| Crystal | Functional | Result |
|---|---|---|
| C2H4 on the (111) surface of rhodium | rev-vdW-DF2 | shortest bond from adsorbate C to surface Rh 2.17 Å; C-H bond length within the adsorbate 1.09 Å; C-C bond length within the adsorbate 1.41 Å |
| CH3NC(CH3)NCH2 adsorbed on RhAl(110) exposing both Al and Rh atoms | rev-vdW-DF2 | shortest bond from adsorbate C to surface Rh 2.16 Å; shortest bond from adsorbate N to surface Al 1.99 Å; shortest bond from adsorbate N to surface Rh 2.22 Å; longest C-N bond length within the adsorbate 1.47 Å; C-C bond length within the adsorbate 1.50 Å |